Simulation summary

Compound & Case & Method & Remark & Result \\
\hline
amorphous MoO3 with 4.1 OH per nm² (a model of molybdenum's native oxide) & reaction Hf(NO3)4 → Hf(NO3)3* + NO3*, 1.46 nm² cell & r2SCAN+rVV10 & not checked against measurements; one patch of a glass that a learned potential made & E(adsorbed products) − E(separated reactants) 0.05 eV \\
amorphous SiO2 with 4.1 OH per nm² & reaction [C2H3O2]* + MoOCl4 → Cl* + [C2H3O2]MoOCl3 at a full inhibitor layer of acetic acid (bound by AcOH + OH* → C2H3O2* + H2O; 3.4 per nm²), 1.45 nm² cell & rev-vdW-DF2//r2SCAN+rVV10 & not checked against measurements; one patch of a glass that a learned potential made; the slab has a lower form & E(adsorbed products) − E(separated reactants) -0.21 eV; net reaction energy with reactants and products at infinite separation 0.13 eV \\
reaction CH3NH2* → CH3* + NH2* on Si/Ti-terminated C54-TiSi2(131) (axes a < b < c) & - & optB88-vdW//rev-vdW-DF2 & not checked against measurements & reaction energy with each species adsorbed separately -0.40 eV \\
Mo(CO)(NO)* → Mo(NO)* + CO* on Mo(321) & - & optB88-vdW//rev-vdW-DF2 & this method puts whole depositions too far uphill; a ligand is bound by another atom than usual & reaction energy with each species adsorbed separately 0.37 eV \\
surface reaction TiHI₃* → TiI₃* + H* on the Al-terminated γ-TiAl(110) surface & - & RPBE//rev-vdW-DF2 & this method puts whole depositions too far uphill & reaction energy with each species adsorbed separately -0.04 eV \\
reaction TaCp(CO)* → Ta(CO)* + (Cp)* on Al-terminated Al3Ta(110) & - & RPBE//rev-vdW-DF2 & this method puts whole depositions too far uphill & reaction energy with each species adsorbed separately 1.84 eV \\
H-transfer step from adsorbed CH₃CH₂O to the Ru(0001) surface, CH₃CH₂O* → CH₃CHO* + H* & - & optB88-vdW//rev-vdW-DF2 & not checked against measurements & reaction energy with each species adsorbed separately 0.10 eV \\
clean NiAl (110) facet & reaction [C6H6N]* + Hf(NMe2)4 → NMe2* + [C6H6N]Hf(NMe2)3 (Hf(NMe2)4 = tetrakis(dimethylamido)hafnium) at a full inhibitor layer of aniline (bound by aniline → C6H6N* + ½ H2; 4.3 per nm²), less one molecule per cell,, lateral cell area: 0.92 nm² & r2SCAN+rVV10 & not checked against measurements & E(adsorbed products) − E(separated reactants) 1.03 eV; net reaction energy with reactants and products at infinite separation 0.19 eV \\
Al(CH₃CH(CH₂)CH₃)2Cl* dissociation to Al(CH₃CH(CH₂)CH₃)Cl* + CH₃CH(CH₂)CH₃* on the Al/Ir termination of IrAl(110) & - & r2SCAN+rVV10//rev-vdW-DF2 & this method puts whole depositions too far uphill; an adsorbate has partly split & reaction energy with each species adsorbed separately -0.23 eV \\
TiH(NH₂)F* → TiH(NH₂)* + F* on N/Ti-terminated TiN(100) & - & rev-vdW-DF2 & this method puts whole depositions too far uphill & reaction energy with each species adsorbed separately 1.05 eV \\
the reaction CH3CN* + O* → CH2CN* + OH* on Co(0001) & - & rev-vdW-DF2 & not checked against measurements & reaction energy with each species adsorbed separately 0.70 eV \\
reaction TiCpCl3* + Al(CH3)3* → Al(CH3)3Cl* + TiCpCl2* on Al-terminated Al3Ti(110) & - & optB88-vdW//rev-vdW-DF2 & this method puts whole depositions too far uphill & reaction energy with each species adsorbed separately -0.62 eV \\
H-transfer step from adsorbed CNH₂ to the Ir(111) surface, CNH₂* → CNH* + H* & - & RPBE//rev-vdW-DF2 & not checked against measurements & reaction energy with each species adsorbed separately 0.36 eV \\
CHCN* dissociation to CH* + CN* on CoSi₂(111)-Si & - & RPBE//rev-vdW-DF2 & not checked against measurements & reaction energy with each species adsorbed separately 0.99 eV \\
CCHCHCC* → CCHCHC* + C* on Rh(211) & - & r2SCAN+rVV10//rev-vdW-DF2 & not checked against measurements; the slab's lower magnetic state isn't used & reaction energy with each species adsorbed separately -0.46 eV \\
Al–ligand bond cleavage in Al(N(CH₃)₃)* to give Al* + N(CH₃)₃* on W(110) & - & r2SCAN+rVV10//rev-vdW-DF2 & this method puts whole depositions too far uphill & reaction energy with each species adsorbed separately 0.40 eV \\